DFT results

* hydrogen-terminated Si(001)-2×1 surface, in-plane strain −3.0% (positive = tensile), reaction Si2H6(g) + H* → SiH3* + SiH4(g) (exchange with a surface group; the molecule's Si atom gives one of its own H atoms to the leaving group, and takes the surface's) at a surface Si atom, 2.22 nm² simulation cell: HSE06-D3(BJ)//r2SCAN+rVV10 (remark: not checked against measurements) activation energy from the adsorbed state 1.83 eV, ΔETS with reactants at infinite separation as reference 1.34 eV, energy barrier of the reverse surface reaction, from adsorbed products 1.94 eV, max(Ej − Ei) over all states i and later states j of the reaction path, including the desorbed state 1.83 eV
* RuO2 (110), bare, reaction aniline → NHPh* + H* (by N-H scission), 1.18 nm² periodic slab model: RPBE//r2SCAN+rVV10 (remark: r2SCAN+rVV10 missed its lab check on barriers; its electronic state is in doubt; r2SCAN+rVV10's magnetism here may be an artefact) activation barrier from the adsorbed state 0.39 eV, ΔE‡ relative to the separated reactants -0.23 eV